DFT results

With hybrid DFT (HSE06), we obtain for a Nb substitutional on Ta (Nb(Ta)) in trigonal C2In2TaTi3 (P3m1) (1 of 4 replaced) (remark: doubtful: it includes the strain energy of another functional's geometry) a substitutional energy of -0.1 eV.
Calculations on Sb substituting for Se (site 1 of 2) in Hf5S6Se4 (C2/m) (1 in 12) with rVV10 yield a substitutional energy of 2.6 eV.
Calculations on Sr substituting for Ca in CaRuPd2Ga4 (R-3m) (1 in 4) with DFT (r2SCAN) yield a substitutional energy of 0.0 eV.
With AM05, we obtain for Ge substituting for C (site 3 of 3) in 6H-SiC (P63mc) (1 in 24) (remark: doubtful: it includes the strain energy of another functional's geometry) a substitutional energy of 4.6 eV.
With DFT (PBEsol), we obtain for N substituting for C in YCoC (P42/mmc) (1 in 8) a substitutional energy of -2.3 eV.
Calculations on a Cd substitutional on In (Cd(In)) in tetragonal Ca2InPd (P4/mmm) (1 of 8 replaced) with DFT (r2SCAN) yield a substitutional energy of 0.3 eV.
Calculations on a Cd substitutional on In (Cd(In)) (site 3 of 5) in triclinic AlAsIn5N5 (P1) (1 of 10 replaced) with SevenNet-0 (machine-learned potential) yield a substitutional energy of 0.7 eV.
Calculations on a Sb substitutional on Sn (Sb(Sn)) in rhombohedral GeMo3Nb3Sn (R3) (1 of 4 replaced) with DFT (PBEsol) yield a substitutional energy of -0.2 eV.
With DFT (PBEsol), we obtain for a Sn substitutional on P (Sn(P)) in orthorhombic N3PZn2 (Cmc2_1) (1 of 6 replaced) a substitutional energy of 4.7 eV.
Calculations on an As substitutional on S (As(S)) in monoclinic Ag2Al2STe3 (C2) (1 of 4 replaced) with MS0 (remark: doubtful: it includes the strain energy of another functional's geometry) yield a substitutional energy of 1.7 eV.
With DFT (r2SCAN), we obtain for Ni substituting for Fe in FeCo4Ga3 (P4/mmm) (1 in 4) a substitutional energy of 0.8 eV.
With DFT (PBEsol), we obtain for a Ge substitutional on Si (Ge(Si)) in wurtz-stannite Ag2CdS4Si (1 of 4 replaced) a substitutional energy of 1.0 eV.
With hybrid DFT (HSE06), we obtain for an Au substitutional on Pt (Au(Pt)) (site 1 of 4) in trigonal AgPt2 (P3) (1 of 24 replaced) a substitutional energy of 0.1 eV.
Calculations on a Pb substitutional on Sn (Pb(Sn)) in stannite-type Cu2HgSe4Sn (1 of 5 replaced) with rMS-RPBEl (remark: doubtful: it includes the strain energy of another functional's geometry) yield a substitutional energy of 0.5 eV.
Calculations on a P substitutional on N (P(N)) (site 1 of 6) in trigonal In2N6Sc3Y (P3m1) (1 of 24 replaced) with DFT (r2SCAN) yield a substitutional energy of 2.7 eV.
With DFT (LDA), we obtain for Cu substituting for Mn in MnIn2S2Se2 (Cm) (1 in 4) (remark: doubtful: it includes the strain energy of another functional's geometry) a substitutional energy of 0.9 eV.
Calculations on an Ag substitutional on Cu (Ag(Cu)) in hexagonal Cu2InMg (P6_3/mmc) (1 of 12 replaced) with MACE-MPA-0 (machine-learned potential) yield a substitutional energy of 0.1 eV.
Calculations on a W substitutional on Ta (W(Ta)) (site 1 of 3) in tetragonal C2TaTi (P4mm) (1 of 12 replaced) with DFT (PBEsol) yield a substitutional energy of 1.4 eV.
With hybrid DFT (HSE06), we obtain for a N substitutional on C (N(C)) in monoclinic CGe3Si (C2/m) (1 of 6 replaced) a substitutional energy of -0.4 eV.
Calculations on a Sb substitutional on Ge (Sb(Ge)) (6-fold site) in rhombohedral BaGe7P12 (R-3) (1 of 14 replaced) with optB88-vdW (remark: doubtful: it includes the strain energy of another functional's geometry) yield a substitutional energy of 0.7 eV.
With DFT (PBEsol), we obtain for a Ni substitutional on Cu (Ni(Cu)) (next to 6 Cu and 6 Ti) in rhombohedral Al2CuTi (R-3m) (1 of 8 replaced) a substitutional energy of -0.5 eV.
With DFT (PBEsol), we obtain for a Cu substitutional on Pt (Cu(Pt)) (4-fold site) in orthorhombic Ge4PdPt3Y2 (C222) (1 of 9 replaced) a substitutional energy of 0.9 eV.
Calculations on a Br substitutional on Te (Br(Te)) in rhombohedral ScTe2Tl (R-3m) (1 of 14 replaced) with DFT (r2SCAN) yield a substitutional energy of -0.1 eV.
With DFT (r2SCAN), we obtain for a Hf substitutional on Nb (Hf(Nb)) in cubic AuNb6Rh (Pm-3) (1 of 24 replaced) a substitutional energy of -0.3 eV.
With MS-B86bl, we obtain for Ir substituting for Cu in Cu2ZnGeTe4 (I-42m) (1 in 8) (remark: doubtful: it includes the strain energy of another functional's geometry) a substitutional energy of 1.5 eV.
Calculations on a Nb substitutional on Ta (Nb(Ta)) (next to 13 Ta and 1 Te) in a sheet of Ta5Te2 (1 of 20 replaced) with r2SCAN+SOC (remark: doubtful: it includes the strain energy of another functional's geometry) yield a substitutional energy of 0.0 eV.
Calculations on an Au substitutional on Ag (Au(Ag)) in tetragonal AgBHg2Se4 (I-4) (1 of 4 replaced) with DFT (LDA) (remark: doubtful: it includes the strain energy of another functional's geometry) yield a substitutional energy of 0.4 eV.
Calculations on Pb substituting for Nb in Nb2C (P-3m1) (1 in 18) with DFT (PBEsol) yield a substitutional energy of 3.6 eV.
With DFT (r2SCAN), we obtain for a Cu substitutional on Ni (Cu(Ni)) (12-fold site) in trigonal Ni7Ti5 (P-3m1) (1 of 21 replaced) a substitutional energy of 0.6 eV.
With vdW-DF-cx, we obtain for an As substitutional on In (As(In)) in indium nitride (InN) (1 of 24 replaced) (remark: doubtful: it includes the strain energy of another functional's geometry) a substitutional energy of 1.6 eV.
With HSE06+D3(BJ), we obtain for a N substitutional on O (N(O)) in tetragonal Br2CoO2Sr2 (I4/mmm) (1 of 10 replaced) a substitutional energy of 5.0 eV.
With hybrid DFT (HSE06), we obtain for a N substitutional on Se (N(Se)) in tetragonal Nb5Se4 (I4/m) (1 of 12 replaced) (remark: doubtful: the cell isn't fully relaxed) a substitutional energy of 1.3 eV.